PrTbNBr3 (C2/m); r2SCAN+rVV10; mean electron effective mass: 1.50 electron masses
HfMn4Ga (F-43m); DFT-r2SCAN; permittivity at 633 nm (ε1): -6.4; permittivity at 633 nm (ε2): 30
Mn-Co-Ru compound Mn6CoRu5 (Immm); DFT-r2SCAN; site moments (Co): 1.46 μB
LaSc4Si4 (lanthanum scandium silicide) (P2_12_12_1); DFT-r2SCAN; mean Bader charge (La): 1.31 e; mean Bader charge (Sc): 1.47 e; mean Bader charge (Si): -1.80 e